According to PBEsol, Al replacing Si in Ge₉Si (No. 119) (on 1 of 5 sublattice sites) has a cell parameter a of 3.999 angstrom, a lattice constant c of 28.26 angstrom, a mean distance between the dopant and its 4 nearest neighbours of 2.463 angstrom and a per-atom volume change ΔV/V_0 of 0.485 %.
According to PBE, Al substituting for Si (site 1 of 2) in HfNbSi2O8 (I-4m2) (1 in 6) has a cell parameter a of 6.600 angstrom, a lattice constant c of 6.011 angstrom, a mean distance between the dopant and its 4 nearest neighbours of 1.739 angstrom and a per-atom volume change ΔV/V_0 of 0.053 %.
According to PBE+D3(BJ), AsIIr (No. 156) has a cell parameter a of 3.800 angstrom, a density of 9.778 g/cc, a nearest-neighbor distance averaged over all atoms of 2.558 angstrom and a mean layer spacing of 5.350 angstrom.
At the PBE level, Nb replacing Ti (site 2 of 2) in O₈Ti₃Zr (No. 21) (on 1 of 9 sublattice sites) shows a cell parameter a of 5.485 angstrom, a b lattice parameter of 9.998 angstrom, a lattice constant c of 5.491 angstrom, a mean distance between the dopant and its 6 nearest neighbours of 1.991 angstrom and a per-atom volume change ΔV/V_0 of 1.170 %.
At the r2SCAN level, Cl replacing F in α-CaF₂ (on 1 of 32 sublattice sites) shows a cell parameter a of 5.492 angstrom, a mean distance between the dopant and its 4 nearest neighbours of 2.603 angstrom and a per-atom volume change ΔV/V_0 of 2.935 %.
At the PBEsol level, V substituting for Ti (20-fold site) in Be3Ti (R-3m) (11.1% V) shows a cell parameter a of 4.431 angstrom, a lattice constant c of 21.00 angstrom, a mean distance between the dopant and its 20 nearest neighbours of 2.717 angstrom and a per-atom volume change ΔV/V_0 of -1.058 %.
At the PBE level, a substitutional Mn dopant in Ni (on 1 of 27 sublattice sites) shows a cell parameter a of 3.527 angstrom, a mean distance between the dopant and its 12 nearest neighbours of 2.495 angstrom and a per-atom volume change ΔV/V_0 of 0.637 %.
According to PBEsol, Pt replacing Ni (next to 8 Ni and 4 Si) in GaNi₆Si (No. 123) (Pt doping level: 16.7%) has a cell parameter a of 3.565 angstrom, a lattice constant c of 7.168 angstrom, a mean distance between the dopant and its 12 nearest neighbours of 2.546 angstrom and a per-atom volume change ΔV/V_0 of 6.690 %.
At the PBEsol level, As replacing Ge (next to 4 Si) in Ge₂Si (No. 22) (biaxially strained by -1% in the (110) plane ({100} in cubic notation), 12.5% replaced by arsenic) shows a cell parameter a of 5.551 angstrom, a b lattice parameter of 5.686 angstrom, a lattice constant c of 16.58 angstrom, a mean distance between the dopant and its 4 nearest neighbours of 2.440 angstrom and a per-atom volume change ΔV/V_0 of 0.634 %.
At the PBE level, Ga replacing Ag in CsCl-type AgLu (on 1 of 16 sublattice sites) shows a cell parameter a of 3.558 angstrom, a mean distance between the dopant and its 8 nearest neighbours of 3.069 angstrom and a per-atom volume change ΔV/V_0 of -0.123 %.
At the PBEsol level, cubic Laves phase HfMo₂ shows a cell parameter a of 7.489 angstrom. In the lab, it shows a = 7.555 Å (η, MgCu2 type).
According to PBE, I substituting for Te (next to 6 Ge) in Ge2SbAuTe5 (P3m1) (1 in 20) has a cell parameter a of 4.255 angstrom, a lattice constant c of 16.46 angstrom, a mean distance between the dopant and its 6 nearest neighbours of 3.162 angstrom and a per-atom volume change ΔV/V_0 of 1.943 %.
At the PBEsol level, Ge₄Se₃Sn₂Te₃ (No. 8) shows a cell parameter a of 7.129 angstrom, a b lattice parameter of 12.50 angstrom, a lattice constant c of 7.328 angstrom, a density of 6.167 g/cc, a nearest-neighbor distance averaged over all atoms of 2.734 angstrom and a conventional-cell β of 108.9 deg.
At the r2SCAN+rVV10 level, MoSe₄Te₄W₃ (No. 6) shows a cell parameter a of 6.096 angstrom, a b lattice parameter of 3.382 angstrom and a lattice constant c of 14.34 angstrom.
According to PBE, Fe replacing Co (7-fold site) in Co₉S₈ (No. 139) (on 1 of 18 sublattice sites) (remark: doubtful) has a cell parameter a of 6.923 angstrom, a lattice constant c of 9.791 angstrom, a mean distance between the dopant and its 7 nearest neighbours of 2.292 angstrom and a per-atom volume change ΔV/V_0 of -0.020 %.
According to r2SCAN, S substituting for As (site 1 of 5) in In6As5Sb (P3m1) (1 in 15) has a cell parameter a of 4.390 angstrom, a lattice constant c of 21.36 angstrom, a mean distance between the dopant and its 4 nearest neighbours of 2.695 angstrom and a per-atom volume change ΔV/V_0 of 0.301 %.
At the PBEsol level, Au replacing Co in CoFeMn (No. 107) (Au doping level: 11.1%) (remark: doubtful) shows a cell parameter a of 2.445 angstrom, a lattice constant c of 10.52 angstrom, a mean distance between the dopant and its 12 nearest neighbours of 2.529 angstrom and a per-atom volume change ΔV/V_0 of 3.209 %.
At the PBEsol level, GeLi₂Zn (No. 216) shows a cell parameter a of 6.097 angstrom. Experimentally, it has a = 6.123 Å (cubic, single crystal, 298 K, single-crystal X-ray diffraction).
At the r2SCAN level, Ge₃Si₁₁ (No. 8) shows a cell parameter a of 27.70 angstrom, a b lattice parameter of 3.882 angstrom and a lattice constant c of 5.485 angstrom.
At the PBEsol level, Ti replacing Nb in double perovskite Ba₂NbO₆Sc (Ti doping level: 25%) shows a cell parameter a of 8.171 angstrom, a mean distance between the dopant and its 6 nearest neighbours of 1.981 angstrom and a per-atom volume change ΔV/V_0 of -0.584 %.
According to PBEsol, Cd replacing Al in AlGaPSb (No. 156) (Cd doping level: 11.1%) has a cell parameter a of 4.073 angstrom, a lattice constant c of 6.848 angstrom, a mean distance between the dopant and its 4 nearest neighbours of 2.649 angstrom and a per-atom volume change ΔV/V_0 of 0.347 %.
At the PBE level, hexagonal WC (P-6m2) shows a cell parameter a of 2.922 angstrom, a lattice constant c of 2.848 angstrom, a density of 15.44 g/cc, a nearest-neighbor distance averaged over all atoms of 2.208 angstrom and a shortest interatomic distance of 2.208 angstrom. Experimentally, it has a = 2.903, c = 2.837 Å and a density of 15630 kg/m³ (hexagonal).
At the PBEsol level, Sb substituting for Ni in NiO (R-3m) (1 in 14) shows a cell parameter a of 2.973 angstrom, a lattice constant c of 7.195 angstrom, a mean distance between the dopant and its 6 nearest neighbours of 2.264 angstrom and a per-atom volume change ΔV/V_0 of 5.052 %.
According to r2SCAN, N₃Ti₂Zr (No. 164) has a cell parameter a of 3.087 angstrom, a lattice constant c of 7.548 angstrom, a density of 6.105 g/cc, a nearest-neighbor distance averaged over all atoms of 2.164 angstrom and a shortest interatomic distance of 2.145 angstrom.
According to PBEsol, AgBaIn₂Ir (No. 107) has a cell parameter a of 4.538 angstrom and a lattice constant c of 11.83 angstrom.
At the PBE level, In replacing Si (10-fold site) in CoNiSi₄ (No. 166) (on 1 of 16 sublattice sites) shows a cell parameter a of 3.851 angstrom, a lattice constant c of 18.86 angstrom, a mean distance between the dopant and its 10 nearest neighbours of 2.640 angstrom and a per-atom volume change ΔV/V_0 of 3.672 %.
At the PBE level, As₄CdGe₂Mg (No. 82) shows a cell parameter a of 6.027 angstrom and a lattice constant c of 11.38 angstrom.
At the PBE level, MoP (No. 156) shows a cell parameter a of 3.241 angstrom and a lattice constant c of 3.194 angstrom.
At the PBEsol level, As substituting for Sn (site 1 of 2) in GeSi2C2Sn (P3m1) (12.5% As) shows a cell parameter a of 3.484 angstrom, a lattice constant c of 17.53 angstrom, a mean distance between the dopant and its 4 nearest neighbours of 2.012 angstrom and a per-atom volume change ΔV/V_0 of -0.880 %.
At the PBE+D3(BJ) level, Ga substituting for V in WVS4 (P-6m2) (1 in 4) shows a cell parameter a of 3.175 angstrom, a lattice constant c of 11.89 angstrom, a mean distance between the dopant and its 6 nearest neighbours of 2.438 angstrom and a per-atom volume change ΔV/V_0 of 2.283 %.
At the LDA level, Sn substituting for Sb (next to 2 Al and 2 Ga) in GaAl3Sb4 (P-4m2) (1 in 16) shows a cell parameter a of 4.310 angstrom, a lattice constant c of 12.30 angstrom, a mean distance between the dopant and its 4 nearest neighbours of 2.617 angstrom and a per-atom volume change ΔV/V_0 of -0.010 %.
According to PBE+D3(BJ), NbMoS4 (P-6m2) (under +3% of biaxial strain in the (0001) plane) has a cell parameter a of 3.323 angstrom and a lattice constant c of 11.89 angstrom.